Computed values

Q: What does r2SCAN+rVV10 give for a loss peak (mostly the O-H stretch of OH bonded to Ru and Si) in the infrared difference spectrum (after less before, reacting groups only, field normal to the surface, 20 cm-1 line width) of the step O-Ru(C5H5)* + H2O + H2O → O-Ru(OH)* + CpH + H2O (earlier: RuCp2 binds at O-H and loses Cp as CpH) on SiO2(101) (α-cristobalite, 4.9 single silanols/nm²) (1.6 nm² cell) (remark: such values missed their lab check in r2SCAN+rVV10; the product may have lower forms)?
A: The harmonic wavenumber is 3788 cm^-1.

Task: estimate the r2SCAN+rVV10 result for the band of the twist of SiH2 bonded to I and N (mixed with the bend of NH bonded to two Si; one mode per cell) at the reacting site after the step N-H* + SiH2I2 → N-SiH2I* + HI on β-Si3N4(0001) with 6.0 NH2 and 6.0 NH per nm² (1.5 nm² cell) (remark: such values missed their lab check in r2SCAN+rVV10; the product may have lower forms).
Answer: harmonic wavenumber 811 cm^-1